Au [Fm-3m], F migration by the interstitial mechanism, path: the lowest for long-range travel by r2SCAN meta-GGA → diffusion energy barrier 0.37 eV
diffusion of the Co vacancy along the coincidence interface of B20 CoSi(001) with N-terminated TiN(111), 6:15 surface unit cells, twist angle 0°, in-plane strain in TiN of 1.5% and -2.4% by DFT (PBEsol) (remark: the same calculation in r2SCAN missed its lab check; an idealized interface; not relaxed in its magnetic state; the interface was relaxed in a higher electronic state) → energy barrier to migration along [100] 2.03 eV, energy barrier to migration along [010] 2.17 eV
Ta2C [P-3m1], Cu migration by the vacancy mechanism, on Ta's site, paired with a vacancy of Ta by PBEsol on r2SCAN geometries (remark: not checked against measurements; activation energies built on it missed their lab check) → migration barrier within the (001) plane 3.07 eV, upper-bound activation energy for migration in three dimensions 3.46 eV, highest transition-state energy among the impurity hops, referenced to the ground-state impurity–vacancy complex 2.99 eV
surface Ca vacancy on Ca/Si-terminated CaSi(001) (CrB structure), bulk-terminated surface by DFT (PBEsol) (remark: the same calculation in r2SCAN missed its lab check on pure metals' adatoms; its lowest form is Si vacancy plus Si on Ca's site; a lower path may exist; this ideal face wouldn't be stable in equilibrium) → activation energy for migration across [100] 2.50 eV, energy barrier for migration transverse to [100] from the lowest metastable minimum on the path 1.65 eV
diffusion of the Al self-interstitial in bulk CsCl-type RhAl by r2SCAN meta-GGA (remark: not checked against measurements) → energy barrier for migration 0.19 eV
4H-SiC [P63mc], B migration by the interstitial mechanism, path: the lowest for long-range travel within one plane, charge +1 by HSE06 hybrid DFT (remark: not checked against measurements) → diffusion energy barrier 1.12 eV, migration volume ΔVm = ∂Em/∂P 8.2 Å^3, dE_m/dε for in-plane biaxial strain, (001) plane (ε > 0 in tension) -127 meV/%, smallest signed change in migration barrier per unit tensile strain over all orientations, uniaxial stress along [100] -86 meV/%, highest change in migration barrier per unit tensile strain over all orientations, uniaxial stress along [100] -32 meV/%
zircon-type hafnium silicate, hydrogen hopping between interstitial positions, path: the lowest for long-range travel, charge -1 by DFT (PBEsol) (remark: not checked against measurements) → diffusion energy barrier 0.44 eV, migration volume ΔVm = ∂Em/∂P -1.1 Å^3, dE_m/dε for in-plane biaxial strain, (001) plane (ε > 0 in tension) 0 meV/%, strain sensitivity of the diffusion (migration) barrier, ∂Em/∂ε, uniaxial stress along [100], tension positive 0 meV/%
zinc-blende GaAs [F-43m], Al migration by the vacancy mechanism, path: the lowest for long-range travel, on Ga's site, paired with a vacancy of Ga, charge -3 by DFT (PBEsol) → diffusion energy barrier 1.77 eV
Ti2N [P42/mnm], Au migration by the interstitial mechanism by RPBE on r2SCAN geometries (remark: not checked against measurements) → activation energy for migration in the [001] direction 0.54 eV, migration barrier in all three dimensions 1.94 eV, dissolution energy of Au at the rate-limiting saddle point (reference: bulk gold) 5.27 eV
ruthenium (Ru), germanium–vacancy pair moving on the ruthenium sublattice, path: the lowest for long-range travel by r2SCAN meta-GGA → diffusion energy barrier 2.05 eV
α-alumina, silicon hopping between interstitial positions, path: the lowest for long-range travel within one plane, charge 0 by r2SCAN meta-GGA (remark: not checked against measurements) → diffusion energy barrier 2.18 eV, migration volume ΔVm = ∂Em/∂P -4.2 Å^3, dE_m/dε for in-plane biaxial strain, (001) plane (ε > 0 in tension) -212 meV/%, smallest signed change in migration barrier per unit tensile strain over all orientations, uniaxial stress along [100] -165 meV/%, highest change in migration barrier per unit tensile strain over all orientations, uniaxial stress along [100] 27 meV/%
Rh vacancy on Si-terminated B20 RhSi(111), unreconstructed surface, lowest-energy termination by r2SCAN meta-GGA (remark: this method missed its lab check on pure metals' adatoms; a lower path may exist; this ideal face wouldn't be stable in equilibrium) → migration energy Em 2.08 eV, diffusion activation energy Q = E_f + Em, stoichiometric crystal at 300 °C 3.81 eV
ruthenium aluminide (RuAl) [Pm-3m, cubic], vacancy-assisted nickel migration, substitutional on the Ru site, paired with V_Ru by optB86b-vdW on r2SCAN geometries (remark: not checked against measurements; activation energies built on it missed their lab check) → migration barrier in all three dimensions 2.28 eV, highest transition-state energy among the impurity hops, referenced to the ground-state impurity–vacancy complex 2.00 eV
diffusion of the interstitial H along the Σ5 (001) twist grain boundary in diamond-cubic Si, charge state of the defect: 0 by r2SCAN meta-GGA (remark: not checked against measurements; a lower path may exist) → energy barrier to migration along [310] 0.78 eV, lowest-direction migration energy relative to bulk 0.39 eV, migration barrier in the easiest direction minus the bulk's, plus the segregation energy -0.31 eV
MoC [P-6m2], Cu migration by the vacancy mechanism, on Mo's site, paired with a vacancy of Mo by PBEsol on r2SCAN geometries (remark: not checked against measurements; activation energies built on it missed their lab check) → migration barrier within the (001) plane 2.93 eV, upper-bound activation energy for migration in three dimensions 3.61 eV, highest transition-state energy among the impurity hops, referenced to the ground-state impurity–vacancy complex 1.65 eV
niobium (Nb) [Im-3m, cubic], vacancy-assisted tungsten migration, substitutional on the Nb site, paired with V_Nb by optB86b-vdW on r2SCAN geometries (remark: not checked against measurements) → migration barrier in all three dimensions 1.38 eV, highest transition-state energy among the impurity hops, referenced to the ground-state impurity–vacancy complex 1.38 eV, solute–vacancy binding energy (positive = attractive) 0.08 eV
hexagonal La2O3 [P-3m1], B migration by the vacancy mechanism, path: the lowest for long-range travel within one plane, on La's site, paired with a vacancy of La, charge -3 by DFT (PBEsol) (remark: not checked against measurements) → diffusion energy barrier 1.52 eV
fcc Ir [Fm-3m], Au migration by the vacancy mechanism, path: the lowest for long-range travel, on Ir's site, paired with a vacancy of Ir by RPBE → diffusion energy barrier 2.58 eV
vacancy left by removing one Si atom from the Si-terminated (101) surface of MnP-type NiSi, topmost atoms moved to the most favorable positions found, as-cut periodicity retained by r2SCAN meta-GGA (remark: this method missed its lab check on pure metals' adatoms; this form of the face wouldn't be stable in equilibrium) → migration energy barrier in the [010] direction 0.26 eV, sum of formation and migration energies for diffusion along [010], stoichiometric composition at 300 °C 0.91 eV
nickel monoaluminide (NiAl) [Pm-3m, cubic], vacancy-assisted platinum migration, substitutional on the Ni site, paired with V_Ni by RPBE on r2SCAN geometries (remark: not checked against measurements; activation energies built on it missed their lab check) → migration barrier in all three dimensions 2.64 eV, highest transition-state energy among the impurity hops, referenced to the ground-state impurity–vacancy complex 2.64 eV
gallium phosphide (GaP), silicon–vacancy pair moving on the gallium sublattice, path: the lowest for long-range travel, charge -2 by DFT (PBEsol) (remark: not checked against measurements) → diffusion energy barrier 2.23 eV, migration volume ΔVm = ∂Em/∂P -2.0 Å^3, dE_m/dε for in-plane biaxial strain, (001) plane (ε > 0 in tension, min. over orientations) -41 meV/%, highest slope of migration energy vs. tensile biaxial strain in the (001) plane among hop orientations 117 meV/%, smallest signed change in migration barrier per unit tensile strain over all orientations, uniaxial stress along [110] -25 meV/%, highest change in migration barrier per unit tensile strain over all orientations, uniaxial stress along [110] 66 meV/%
divanadium nitride (V₂N) [P-31m, trigonal], vacancy-assisted copper migration, on the V sublattice, in a pair with one V vacancy by RPBE on r2SCAN geometries (remark: not checked against measurements; activation energies built on it missed their lab check) → migration barrier within the (001) plane 2.65 eV, upper-bound activation energy for migration in three dimensions 2.71 eV, highest transition-state energy among the impurity hops, referenced to the ground-state impurity–vacancy complex 0.71 eV
indium phosphide (InP), chlorine hopping between interstitial positions, path: the lowest for long-range travel, charge +1 by DFT (PBEsol) → diffusion energy barrier 0.98 eV
copper (Cu), chromium–vacancy pair moving on the copper sublattice, path: the lowest for long-range travel by DFT (PBEsol) → diffusion energy barrier 0.74 eV
diffusion of the W vacancy in bulk C11b WSi2 by DFT (PBEsol) (remark: not checked against measurements) → energy barrier for migration 6.02 eV
aluminum nitride (AlN), palladium hopping between interstitial positions, path: the lowest for long-range travel within one plane, charge 0 by DFT (PBEsol) (remark: not checked against measurements) → diffusion energy barrier 1.05 eV, migration volume ΔVm = ∂Em/∂P 3.1 Å^3, dE_m/dε for in-plane biaxial strain, (001) plane (ε > 0 in tension) -20 meV/%, smallest signed change in migration barrier per unit tensile strain over all orientations, uniaxial stress along [100] -16 meV/%, highest change in migration barrier per unit tensile strain over all orientations, uniaxial stress along [100] -2 meV/%
diffusion of the Si vacancy in bulk C54 TiSi2 by RPBE (remark: the same calculation in r2SCAN missed its lab check) → energy barrier for migration 0.41 eV
diffusion of the Si self-interstitial along the Σ3 (112)[1-10] symmetric tilt grain boundary in fluorite CoSi2 by DFT (PBEsol) (remark: not checked against measurements; the defect's lowest form includes an antisite, and might come apart) → energy barrier to migration along [1-10] 0.44 eV, energy barrier to migration along [11-1] 1.57 eV, lowest-direction migration energy relative to bulk -2.34 eV, migration barrier in the easiest direction minus the bulk's, plus the segregation energy -2.66 eV
Al₃Ir [P6₃/mmc, hexagonal], Al-Ir divacancy by RPBE (remark: the same calculation in r2SCAN missed its lab check on diffusion in compounds; a lower path may exist; may not be converged with the cell's size; the crystal distorts easily, so it may depend on the cell) → migration barrier along c 3.01 eV, migration barrier along the c axis relative to the lowest metastable state on the path 2.90 eV
m-hafnium oxide, chromium hopping between interstitial positions, path: the lowest for long-range travel along one line, charge +3 by DFT (PBEsol) (remark: not checked against measurements) → diffusion energy barrier 2.42 eV
the Sc vacancy on Al-terminated L12 Al3Sc(110), ideal cut, lowest-energy termination by r2SCAN meta-GGA (remark: this method missed its lab check on pure metals' adatoms; a lower path may exist) → migration energy barrier in the [001] direction 2.28 eV, sum of formation and migration energies for diffusion along [001], stoichiometric composition at 300 °C 3.41 eV
tantalum diboride (TaB₂) [P6/mmm, hexagonal], vacancy-assisted copper migration, substitutional on the Ta site, paired with V_Ta by HSE06 on r2SCAN geometries (remark: not checked against measurements; a hybrid on so coarse a k-mesh is unreliable in a metal; activation energies built on it missed their lab check) → migration barrier within the (001) plane 5.51 eV, highest transition-state energy among the impurity hops, referenced to the ground-state impurity–vacancy complex 5.51 eV